Computed values

formula	system	functional	highest harmonic vibrational frequency [cm^-1]
aqueous species Bi(C2H6O7P2)(H2O)6⁺	dodecahedral, singlet, ligand bound by 2 phosphoryl O, protonated at alcohol O and phosphoryl O ×2; ligand, in any protonation state: 1-hydroxyethane-1,1-diphosphonate	B3LYP-D4/C-PCM with no outer waters	3831